CHGNet 0.3.0 (machine-learned potential) predicts that Sr2YFe3O9 (space group P-3m1) (remark: without LO-TO splitting) has a top zone-centre optical mode of 503 cm-1.

PET-MAD-S 1.6 (machine-learned potential) predicts that rhombohedral BaCdSeTe (space group R3m, rhombohedral) (remark: without LO-TO splitting) has a top zone-centre optical mode of 139 cm-1.

PET-OMat-S (machine-learned potential) gives trigonal Ca-Y-Li-In compound CaYLi2In2 (space group P-3m1, trigonal) (remark: without LO-TO splitting) a top zone-centre optical mode of 332 cm-1.

EAM (force field) gives Au3Ag7 (space group C2/m) (remark: without LO-TO splitting) a top zone-centre optical mode of 170 cm-1.

PET-OMat-S (machine-learned potential) gives monoclinic lanthanum tantalum carbide La2Ta2C3 (space group C2/m, monoclinic) (remark: without LO-TO splitting) a top zone-centre optical mode of 635 cm-1.

PET-MAD-S 1.6 (machine-learned potential) predicts that tetragonal lithium zinc aluminum selenide LiZn2AlSe4 (space group I-4, tetragonal) (remark: without LO-TO splitting) has a top zone-centre optical mode of 385 cm-1.

PET-OMat-S (machine-learned potential) predicts that tetragonal Mg-Ti-Zn compound MgTiZn (space group P4/nmm, tetragonal) (remark: without LO-TO splitting) has a top zone-centre optical mode of 256 cm-1.

PET-OMat-S (machine-learned potential) gives orthorhombic Ta-Pd-Au-Zn compound Ta3PdAu2Zn6 (space group Cmmm, orthorhombic) (remark: without LO-TO splitting) a top zone-centre optical mode of 194 cm-1.

DFT (LDA) gives CuAl2PSe2 (space group I-4m2) (remark: without LO-TO splitting) a top zone-centre optical mode of 440 cm-1.

PET-OMAD-S (machine-learned potential) predicts that CsScTe2 (space group Ama2) (remark: without LO-TO splitting) has a top zone-centre optical mode of 312 cm-1.

SevenNet-l3i5 (machine-learned potential) gives orthorhombic Nb-W-Pt compound Nb2W3Pt (space group Cmmm, orthorhombic) (remark: without LO-TO splitting) a top zone-centre optical mode of 191 cm-1.

PET-OMat-S (machine-learned potential) gives tetragonal Ca-Ir-In compound CaIr2In7 (space group I4/mmm, tetragonal) (remark: without LO-TO splitting) a top zone-centre optical mode of 191 cm-1.